gas-phase reaction MoO2Br2 + SiF(OSiH3)3 → MoO2BrF + SiBr(OSiH3)3, second reactant: a molecular model of a fluoride; surface modeled: silica | r2SCAN-D4//ωB97X-D3(BJ) (remark: not checked against measurements) | activation enthalpy at 298 K (from separated reactants, singlet path) 107.9 kJ/mol
gas-phase reaction TiCp2Me2 + NH3 → TiCpMe2(NH2) + CpH | CCSD(T)//PBE0-D3(BJ) (remark: not checked against measurements; the barrier from the reactants' complex may be much higher) | activation enthalpy at 298 K (one step, from separated reactants) 153.5 kJ/mol
gas-phase reaction Si5H12 + H2O → Si(SiH3)3(OH) + SiH4 | CCSD(T)//PBE0-D3(BJ) (remark: not checked against measurements; the barrier from the reactants' complex may be much higher) | activation enthalpy at 298 K (one step, from separated reactants) 189.3 kJ/mol
the gas-phase silylation SnCl2 + SiH4 → Sn(SiH3)Cl + HCl | CCSD(T)//ωB97X-D3(BJ) (remark: not checked against measurements; its basis overbinds saddles with such heavy atoms, so the barrier is probably too low) | activation enthalpy at 298 K (from separated reactants, singlet path) 141.0 kJ/mol
gas-phase reaction Ru(EtCp)2 + H2 → Ru(EtCp)H + EtCpH | r2SCAN-D4//PBE0-D3(BJ) (remark: not checked against measurements; the saddle lies below the separated products; oxidative addition wasn't searched) | activation enthalpy at 298 K (one step, from separated reactants) 258.4 kJ/mol
gas-phase reaction In(NHMe)3 → InH(NHMe)2 + HN=CH2 | PBE0-D3(BJ) (remark: not checked against measurements) | activation enthalpy at 298 K (one step) 161.7 kJ/mol | activation entropy at 298 K and 1 bar (one step) -11 J/(mol K)
the gas-phase reaction Hf(CH3O)(MeCp)2(CH3) + C6H5OH → Hf(OC6H5)(CH3O)(MeCp)2 + CH4, second reactant: a molecular model of a phenolic hydroxyl; surface modeled: an oxidised carbon mask, or a resist | PBE0-D3(BJ)//ωB97X-D3(BJ) (remark: not checked against measurements) | activation enthalpy at 298 K (from separated reactants, singlet path) 25.1 kJ/mol
gas-phase reaction SiF3(NHtBu) → SiF3(NH2) + Me2C=CH2 | ωB97M-V//PBE0-D3(BJ) (remark: not checked against measurements) | activation enthalpy at 298 K (one step) 279.3 kJ/mol | Gibbs energy of activation at 298 K and 1 bar (one step) 277 kJ/mol | Gibbs energy of activation at 500 K and 1 bar (one step) 275 kJ/mol | Gibbs energy of activation at 700 K and 1 bar (one step) 274 kJ/mol